DFT results

| formula | symmetry | method | ΔH$_{f}$ [eV per atom] |
|---|---|---|---|
| WAlN2 | P3m1 | r2SCAN+D3(BJ)-ATM | -0.55 |